When F4NaSb (R-3m) is calculated with r2SCAN+D3(BJ) (remark: doubtful), the directionally averaged hole effective mass (harmonic mean) is 2.779 m₀.
We ran PBE on MgY2Te4 (magnesium yttrium telluride) (P-6m2) ((0001) biaxial strain, ε = -1%) and found that its directionally averaged hole effective mass (harmonic mean) is 0.704 m₀, its strain-induced change in total energy is 1.518 meV atom⁻¹ and its avg. in-plane stress (+ = tension) is -0.594 GPa.
When ordered W0.5Mo0.5S2 (R3m) (uniaxial strain ∥ [11-20]: +2%) is calculated with GFN1-xTB (tight binding) (remark: doubtful: it relaxed to a cell whose proportions differ from the given one's by over 8%), the directionally averaged hole effective mass (harmonic mean) is 0.635 m₀, the strain-induced change in total energy is 3.344 meV atom⁻¹ and the uniaxial tensile stress (negative in compression) is 3.075 GPa.
When AsH8Na2O10P (Pm) is calculated with r²SCAN (remark: doubtful), the directionally averaged hole effective mass (harmonic mean) is 8.615 m₀.
We ran GLLB-SC on Nb2SnO6 (niobium tin oxide) (P-3m1) (P = 4 GPa) and found that its directionally averaged hole effective mass (harmonic mean) is 1.616 m₀.
We ran PBEsol on a sheet of GePb3SSe2Te (uniaxially strained by -0.75% along a shortest lattice vector) (remark: doubtful) and found that its directionally averaged hole effective mass (harmonic mean) is 0.342 m₀.
When ordered In0.8Ga0.2P (Imm2) (uniaxial strain ∥ [001]: -3.6%) is calculated with LDA, the directionally averaged hole effective mass (harmonic mean) is 0.131 m₀.
We ran GLLB-SC on α-quartz O2Si (P3_221) (remark: doubtful) and found that its directionally averaged hole effective mass (harmonic mean) is 3.637 m₀.
When ordered Ge0.25Si0.75O2 (C2) is calculated with GLLB-SC, the directionally averaged hole effective mass (harmonic mean) is 2.894 m₀.
When 4H-Si (+3% biaxial (11-20) strain at constant perpendicular cell length) is calculated with PBEsol, the directionally averaged hole effective mass (harmonic mean) is 0.256 m₀, the strain-induced change in total energy is 24.69 meV atom⁻¹ and the avg. in-plane stress (+ = tension) is 6.184 GPa. In experiments on unstrained Si (phase not stated), the hole mass is 0.16 m_e (lowest hole mass).
We ran PBEsol on GeO8SiZn4 (I-4) ([001], [100] shear strain component = +2.4%) (remark: doubtful) and found that its directionally averaged hole effective mass (harmonic mean) is 2.634 m₀.
We ran r²SCAN on Ba2HfTiO6 (Fm-3m) (remark: doubtful) and found that its directionally averaged hole effective mass (harmonic mean) is 1.154 m₀.
When moissanite-6H (CSi) (+1.6% biaxial (0001) strain at constant perpendicular cell length) is calculated with PBE (remark: doubtful: the result may have an error that comes from the set-up or the analysis), the directionally averaged hole effective mass (harmonic mean) is 0.600 m₀. In experiments on unstrained CSi (6H, P63mc), the hole mass is 1 m_e (single overall value).
When MgZn5O6 (magnesium zinc oxide) (R3) is calculated with PBE, the directionally averaged hole effective mass (harmonic mean) is 0.623 m₀.
When Mg4O8SiSn (F-43m) (-2.4% biaxial (001) strain at constant perpendicular cell length) is calculated with PBEsol (remark: doubtful), the directionally averaged hole effective mass (harmonic mean) is 1.786 m₀.
When Li2TaAsO6 (R3) is calculated with PBEsol, the directionally averaged hole effective mass (harmonic mean) is 2.708 m₀.
When WMoTe4 (P-6m2) is calculated with PBE (remark: doubtful), the directionally averaged hole effective mass (harmonic mean) is 0.540 m₀.
We ran revPBE+D3(BJ) on InAlO3 (indium aluminum oxide) (R32) ((0001) biaxial strain, ε = +1%) (remark: doubtful) and found that its directionally averaged hole effective mass (harmonic mean) is 1.875 m₀.
We ran LAK on MgZn2S3 (magnesium zinc sulfide) (Pmn2_1) and found that its directionally averaged hole effective mass (harmonic mean) is 0.569 m₀.
When Pb2ZrSnO6 (lead zirconium tin oxide) (P4mm) is calculated with r²SCAN, the directionally averaged hole effective mass (harmonic mean) is 0.674 m₀.
We ran PBEsol on AsIn3P2 (Cm) (remark: doubtful: the gap is so narrow that the bands may be inverted) and found that its directionally averaged hole effective mass (harmonic mean) is 0.077 m₀.
When a sheet of ordered In0.5Ga0.5S (uniaxially strained by +1% along a shortest lattice vector, transverse dimensions unchanged) is calculated with PBEsol, the directionally averaged hole effective mass (harmonic mean) is 3.446 m₀.
We ran PBEsol on AlGaMgO4 (R3m) (-1.2% biaxial strain in the (11-20) plane) and found that its directionally averaged hole effective mass (harmonic mean) is 1.030 m₀, its strain-induced change in total energy is 2.290 meV atom⁻¹ and its avg. in-plane stress (+ = tension) is -2.749 GPa.
We ran PBE on ordered W0.5Mo0.5O3 (P2_1) (+2% biaxial (001) strain at constant perpendicular cell length) (remark: doubtful) and found that its directionally averaged hole effective mass (harmonic mean) is 1.474 m₀.